[r2SCAN meta-GGA] YMg2Zr5CN7 in I4mm: G = 168 GPa, E = 403 GPa
[r2SCAN meta-GGA] Ca2CuZn2P3 in P6_3/mmc: ρ = 4.08 g/cm^3, formation energy ΔEcp relative to the most competing phases = -1 meV/atom, cohesive energy Ec = 3.56 eV atom⁻¹
[r2SCAN+rVV10] LiBaTe2 in P4/nmm: enthalpy of formation = -1.47 eV atom⁻¹
[HSE06+D3] SiS2F12 in R-3: magnetic moment per atom = 0.00 μB/atom
[r2SCAN meta-GGA] LiRu8N in P3m1: G = 116 GPa, E = 299 GPa
[r2SCAN, from the Fermi surface] LiY2Mg2AlB12 in Pnma: directionally averaged Drude plasma energy = 3.04 eV
[r2SCAN+rVV10] Ti3Nb3Sb2 in R32: enthalpy of formation = -0.42 eV atom⁻¹
[r2SCAN+rVV10] C17H50Br in P1 (remark: the magnetic order is undecided): largest atomic magnetic moment = 0.41 Bohr magnetons, magnetic polarization J = 0.01 T, abs((N_↑ − N_↓)/(N_↑ + N_↓)) at EF = 56 %
[self-consistent phonons (a learned potential corrected by r2SCAN+rVV10, on DFT's structure as the potential relaxed it when warm)] TaOBr3 (tantalum oxide tribromide) in P2_1/m, temperature: 300: SCPH stabilisation temperature with a machine-learned force field corrected to the r2SCAN level = 0.0 K, σ^A (300 K, SCPH, r2SCAN-corrected MLIP, no zero-point motion) = 0.27
[r2SCAN+rVV10] In3Te2Se2 in C2/m: spin polarization P of the electric current (P < 0 for minority spin) = 0.00 %, √⟨v_F²⟩ = 7.89 10⁵ m/s, minimum plasma energy ħω_p over all directions = 2.50 eV, resistivity–mean free path product = 33.5 10⁻¹⁶ Ω m², best-axis ρλ product = 26.2 10⁻¹⁶ Ω m², resistivity times electron mean free path along the axis where the product is largest = 61.2 10⁻¹⁶ Ω m²
[r2SCAN meta-GGA] MnCu2 in I4/mmm: enthalpy of formation = -0.04 eV atom⁻¹
[r2SCAN meta-GGA] Ti3BeB5 in Cmcm: intraband plasma energy at the r2SCAN level = 4.69 eV, line resistivity at 8 nm linewidth and 300 K (square cross-section, r2SCAN) = 20.2 μΩ-cm, resistivity due to phonon scattering at 77 K, calculated with Ziman's formula = 0.25 μΩ-cm, Drude relaxation time at 300 K (r2SCAN) = 26.5 fs, r2SCAN phonon-limited TCR at 300 K = 0.534 % per K, resistivity anisotropy ρ_max/ρ_min (r2SCAN) = 1.48
[r2SCAN+U] Cu2PdO3 in Cccm: G = 38 GPa, E = 105 GPa
[r2SCAN meta-GGA] NaAs in Immm: magnetic moment per atom = 0.00 μB/atom
[the Bethe-Salpeter equation (on r2SCAN's bands, from G0W0's gap)] NaWO2N in C2/c, gap: G0W0: theoretical excitation energy of the lowest bright exciton (using the G0W0 quasiparticle gap) = 3.54 eV
[r2SCAN meta-GGA] beta-vanadia: ε∞ (r2SCAN) = 6.11 [experiment: V2O5 (Pmmn): electronic permittivity = 4]